We ran r2SCAN+rVV10 on ThNd3 (R-3m) and found that its formation energy is 0.03 eV/atom. We ran r2SCAN+rVV10 on SnCs2Br2F2 (Pnma) and found that its calculated band gap E_g is 3.79 eV.